{"compound": "NaBiSe2", "space_group": "P41212", "method": "HSE06 with spin-orbit coupling", "difference between the direct and fundamental band gaps (HSE06+SOC) [eV]": 0.00, "HSE06 energy gap without minus with spin-orbit interaction [eV]": 0.52}
{"compound": "Te3Tm2", "space_group": "Fddd, orthorhombic", "method": "r2SCAN", "remark": "4f moments left out", "total magnetic moment per atom [μB per atom]": 0.00}
{"compound": "Cu5Sb2", "space_group": "Ibam, orthorhombic", "system": "(110) surface, slab: large", "method": "r2SCAN", "r2SCAN-calculated hydrogen adsorption energy ΔE_H [eV]": -0.31, "CO adsorption energy (r2SCAN) [eV]": -0.94, "difference in adsorption energy (H minus CO) at the r2SCAN level [eV]": 0.63}
{"compound": "NaRhSi", "space_group": "P4/nmm, tetragonal", "method": "r2SCAN", "mass per unit volume [g/cm^3]": 4.53, "energy above the lowest-energy combination of other phases [meV atom⁻¹]": -8, "E_coh [eV atom⁻¹]": 4.33, "Fermi-level density of states [per eV per atom]": 0.18}
{"compound": "LuTi2B6", "space_group": "R-3m", "method": "r2SCAN", "heat of formation [eV atom⁻¹]": -0.95}
{"compound": "Ac2ZnO4", "space_group": "P42/ncm", "method": "HSE06", "heat of formation [eV atom⁻¹]": -2.83}
{"compound": "Mg4Cd3Se2S5", "space_group": "I-4m2", "method": "r2SCAN", "heat of formation [eV atom⁻¹]": -1.27}
{"compound": "IrPO4", "space_group": "Cmcm", "system": "(001) surface", "method": "r2SCAN", "remark": "may be polar", "surface energy per unit area [J/m²]": 1.45}
{"compound": "La2O5Se2TaY", "space_group": "Cmcm, orthorhombic", "method": "r2SCAN", "heat of formation [eV atom⁻¹]": -3.25}
{"compound": "AlCr2O5", "space_group": "Cmcm, orthorhombic", "method": "r2SCAN", "total magnetic moment per atom [μB per atom]": 0.62}
{"compound": "InLaS4Sr", "space_group": "P21, monoclinic", "method": "HSE06", "calculated band gap E_g [eV]": 2.90}
{"compound": "Ag2Cs2PdTe3", "space_group": "P21/m, monoclinic", "method": "r²SCAN+rVV10", "total magnetic moment per atom [μB per atom]": 0.00}